Ga2S2Te in I41md, Zn substituting for Ga, 25% Zn | PBE+D4+U (remark: doubtful: the moment doesn't fit the electron count, so bands are partly filled on this k-mesh) | total spin magnetic moment of the cell 0.819 μB | largest on-site spin moment 0.224 μB
ordered KTa$_{0.5}$Nb$_{0.5}$O$_3$ in P4/mmm, point defect $\mathrm{W_{Nb}}$, 1 in 4 | PBEsol | theoretical largest energy gap near the Fermi level 1.327 eV | theoretical E$_{LUMO}$ − E$_{HOMO}$ 0.000 eV; vs measured: undoped KTa0.5Nb0.5O3 (alloy): band gap = 3.6 eV
pyrite-type PdSe$_2$ (001), 6.3 Å film | PBE | average DOS within approximately ±0.2 eV of the Fermi level 0.244 states/eV per atom
Y3Sb2P in Immm | PW91 | average DOS within approximately ±0.4 eV of the Fermi level 0.176 states/eV per atom
ordered AlP$_{0.25}$Sb$_{0.25}$As$_{0.5}$ in Pm | GFN1-xTB (tight binding) | largest normal-mode wavenumber at the simulation cell's Brillouin-zone center 413.4 1/cm
NbSnS4 in P-3m1 | r2SCAN+D3(BJ) | cell parameter a 3.522 Å | c lattice constant 11.76 Å
wurtzite CdTe in P63mc, (10-10) surface, 15.8 Å film | PET-OMat-S (machine-learned potential) | surface energy γ 0.2 J/m^2
AlInN$_3$Sc (11$\bar{2}$0) in P3m1, 9.4 Å film | PBEsol | mean nearest-neighbor separation 2.055 Å | z$_{max}$ − z$_{min}$ of the slab's atomic positions 8.074 Å | shortest interatomic distance 1.888 Å
Al$_5$CuNbTi in P4/mmm | PBEsol | average DOS within approximately ±0.4 eV of the Fermi level 0.707 states/eV per atom
Al$_3$Cu$_2$ (010) in C2/m, 8.7 Å film | PBEsol | surface energy γ 1.2 J/m^2
α-quartz GeO$_2$ (0001), 9.6 Å film | optB88-vdW | ionization potential (IP) 8.5 eV
ordered LiCl$_{0.5}$Br$_{0.5}$ (110) in P4/mmm, 5.3 Å film | HSE06@PBE | EA 1.4 eV